(0 0 1) AlFe₂Si₃ surface (space group P4/nmm) | r2SCAN (remark: on (001), with the saddle 0.14 eV below the gas) | barrier to splitting gaseous H2 in r2SCAN 0.00 eV
Gd6N (space group P-31m), (0001) surface | r2SCAN | barrier to splitting gaseous H2 in r2SCAN 0.01 eV | energy of H2's fragments side by side in r2SCAN -2.03 eV | adsorption energy of whole H2 in r2SCAN -0.13 eV
RhGeAs (space group Pmn21), (110) surface | r2SCAN | barrier to splitting gaseous H2 in r2SCAN 0.00 eV | barrier to splitting adsorbed H2 in r2SCAN 0.09 eV | transition-state energy for splitting H2 in r2SCAN -0.24 eV | adsorption energy of whole H2 in r2SCAN -0.34 eV | energy of H2's fragments side by side in r2SCAN -0.29 eV
rock-salt TiN (space group Fm-3m), (100) surface | r2SCAN | barrier to splitting gaseous H2 in r2SCAN 0.82 eV | barrier to splitting adsorbed H2 in r2SCAN 0.90 eV | transition-state energy for splitting H2 in r2SCAN 0.82 eV | adsorption energy of whole H2 in r2SCAN -0.08 eV | energy of H2's fragments side by side in r2SCAN 0.74 eV
HoNi2Ge2 (space group I4/mmm), (103) surface | r2SCAN (remark: on (103), nearest to Ni) | barrier to splitting gaseous H2 in r2SCAN 0.19 eV | barrier to splitting adsorbed H2 in r2SCAN 0.44 eV | transition-state energy for splitting H2 in r2SCAN 0.19 eV | energy of H2's fragments side by side in r2SCAN 0.14 eV
(1 2 1) Cu₄La₃Ge₄ surface (space group Immm) | r2SCAN (remark: on (121), with the saddle 0.01 eV below the gas) | barrier to splitting gaseous H2 in r2SCAN 0.00 eV
Pd3Ag2S (space group P4132), (100) surface | r2SCAN (remark: on (100), with the saddle 0.60 eV below the gas) | barrier to splitting gaseous H2 in r2SCAN 0.00 eV
(1 0 0) Ni₂Mg₂Si surface (space group Immm) | the study of a molecule's splitting in DFT (r2SCAN, on a path from the gas that only a learned potential relaxed) | barrier to splitting gaseous H2 in r2SCAN 0.00 eV
(2 1 0) GaPtLu surface (space group Pnma) | r2SCAN | barrier to splitting gaseous H2 in r2SCAN 0.04 eV | energy of H2's fragments side by side in r2SCAN -0.73 eV | adsorption energy of whole H2 in r2SCAN -0.18 eV
(1 0 0) InLu₃C surface (space group Pm-3m) | r2SCAN (remark: on the Lu2C side of (100), nearest to Lu) | barrier to splitting gaseous H2 in r2SCAN 0.02 eV | barrier to splitting adsorbed H2 in r2SCAN 0.18 eV | transition-state energy for splitting H2 in r2SCAN 0.02 eV | energy of H2's fragments side by side in r2SCAN -1.73 eV
(1 3 0) ThScAsTe₂ surface (space group Cmcm) | r2SCAN (remark: on (130), nearest to As and Th) | barrier to splitting gaseous H2 in r2SCAN 0.61 eV | barrier to splitting adsorbed H2 in r2SCAN 0.79 eV | transition-state energy for splitting H2 in r2SCAN 0.61 eV | energy of H2's fragments side by side in r2SCAN 0.61 eV
(0001) AlGaPt surface (space group R-3m) | r2SCAN | barrier to splitting gaseous H2 in r2SCAN 0.59 eV | transition-state energy for splitting H2 in r2SCAN 0.59 eV | energy of H2's fragments side by side in r2SCAN 0.22 eV